Calculated properties

Crystal  Space group  Case  Theory  Remark  Result  experiment
Y5Co2Si  Fmmm  Ca substitutional on Y (CaY) (5-fold site), 1 in 20  GGA-PBEsol  -  density of states within about 0.4 eV of the Fermi energy 1.016 states/eV per atom  -
Heusler Mn2VAl  -  -  r²SCAN  doubtful  density of states within about 0.4 eV of the Fermi energy 0.430 states/eV per atom; spin polarization near E_F 10.90 %; max. atomic spin moment m_s 3.372 Bohr magnetons  ordered moment = 1.5 μB (L21, for Mn, 298 K, neutron powder diffraction)
Be4B (tetraberyllium boride)  P4/nmm  neutral Be monovacancy (VBe) (11-fold site), 40-atom cell  HSE  -  density of states within about 0.4 eV of the Fermi energy 0.094 states/eV per atom  -
L21 NbCo2Al  -  Ni substitutional on Co (NiCo), 1 in 16  optB88-vdW  -  density of states within about 0.4 eV of the Fermi energy 0.587 states/eV per atom; spin polarization near E_F 10.38 %; M_tot per cell 14.36 Bohr magnetons; max. atomic spin moment m_s 1.004 Bohr magnetons  -
Cr2Ir9Ni  P4/mmm  neutral Ir monovacancy (VIr) (site 1 of 4), 48-atom cell  r²SCAN  doubtful  density of states within about 0.4 eV of the Fermi energy 0.848 states/eV per atom; spin polarization near E_F 18.72 %; M_tot per cell 6.035 Bohr magnetons; max. atomic spin moment m_s 2.454 Bohr magnetons  -
Y4SiAsS2  P2/m  Sn substitutional on Si (SnSi), 1 in 4  GGA-PBEsol  -  density of states within about 0.4 eV of the Fermi energy 0.258 states/eV per atom  -
BaPdBiSb  P21/m  -  GGA-PBEsol  -  density of states within about 0.4 eV of the Fermi energy 0.414 states/eV per atom  -
SrMg5In2  Immm  Al substitutional on In (AlIn), 1 in 6  HISS  -  density of states within about 0.4 eV of the Fermi energy 0.319 states/eV per atom  -
RuPdAs  F-43m  Ge substitutional on As (GeAs), 1 in 16  OFR2  -  density of states within about 0.4 eV of the Fermi energy 0.534 states/eV per atom  -
BaAlGe  P-6m2  neutral Al monovacancy (VAl), 24-atom cell  r²SCAN  -  density of states within about 0.4 eV of the Fermi energy 0.488 states/eV per atom  -
Mg6InGa5  C2/m  neutral Ga vacancy (site 3 of 3), 24-atom cell  DFT-LDA  -  density of states within about 0.4 eV of the Fermi energy 0.378 states/eV per atom  -
V2W3C2N3  P3m1  S substitutional on N (S_N) (next to 6 W), 1 in 12  GGA-PBEsol  -  density of states within about 0.4 eV of the Fermi energy 0.292 states/eV per atom  -